rev-vdW-DF2 gives Ir(EtCp)(cod) adsorbed on Ir(211) precovered with 1.1 (EtCp) per nm² (1.82 nm² cell, cod: 1,5-cyclooctadiene) (remark: the layer rearranges into a higher form than its reference, and a lower one may exist; an adsorbate's ring lies on the surface, and has nearly left its metal; the search may have missed a lower arrangement of the layer) a net Bader charge on the adsorbate of -0.34 e, a work function change on adsorption of -0.60 eV and a highest harmonic wavenumber of the adsorbate of 3026 cm-1.
r²SCAN+rVV10 gives MoCl5/freestanding 1L-MoS2 with V_S in the top S plane at a concentration of 1 per 16 sites of that plane (not dissociated, surface concentration 0.72E14 cm-2) (remark: the gap nearly closes, so it's sensitive to the cell and method; at best metastable, as a reacted form is lower in r2SCAN+rVV10) a net Bader charge on the adsorbate of -0.07 e, a vacuum level shift on adsorption of 0.10 eV and a magnitude of the adsorbate's Hirshfeld spin moment of 1.01 μB.
rev-vdW-DF2 predicts that CCHCHCHCC on Rh(100) has a net Bader charge on the adsorbate of -0.84 e, a work function change on adsorption (one adsorbate per 1.16 nm²) of -0.53 eV and a highest harmonic wavenumber of the adsorbate of 3074 cm-1.
rev-vdW-DF2 predicts that cyclo[CH(SiI)CHCHCHCH]* on C49-TiSi2(021), Si termination, indexed with a < c < b (remark: some starts fell apart, so it may be short-lived) has a net Bader charge on the adsorbate of -1.09 e, a work function change on adsorption (one adsorbate per 1.36 nm²) of -0.31 eV and a highest harmonic wavenumber of the adsorbate of 3110 cm-1.
rev-vdW-DF2 predicts that atomic H adsorbed on Si-terminated CoSi2(111) precovered with 3.4 acac per nm² (1.49 nm² cell, acac: acetylacetonate) (remark: the surface itself rearranges; the layer rearranges into a lower form than its reference) has a net Bader charge on the adsorbate of -0.28 e, a work function change on adsorption of -0.03 eV and a highest harmonic wavenumber of the adsorbate of 1910 cm-1.
rev-vdW-DF2 gives H2O adsorbed on Mo(110) precovered with 2.9 (CH3)3CN per nm² (1.75 nm² cell) a net Bader charge on the adsorbate of -0.04 e, a work function change on adsorption of -0.09 eV and a highest harmonic wavenumber of the adsorbate of 3517 cm-1.
rev-vdW-DF2 predicts that adsorbed CH3CH2C on the Al/Cu-terminated (001) facet of the η2 phase of CuAl (lattice parameters a > c > b) has a net Bader charge on the adsorbate of -1.60 e, a work function change on adsorption (one adsorbate per 1.23 nm²) of -0.13 eV and a highest harmonic wavenumber of the adsorbate of 2995 cm-1.
rev-vdW-DF2 predicts that CH3CH2OH(ads) on C2H5-precovered Ru(0001) with a C2H5 areal density of 4.9 × 10^14 cm⁻² (in-plane cell area 1.02 nm²) (remark: the layer has a lower arrangement that the search missed; the search may have missed a lower arrangement of the layer) has a net Bader charge on the adsorbate of -0.01 e, a work function change on adsorption of -0.31 eV and a highest harmonic wavenumber of the adsorbate of 3314 cm-1.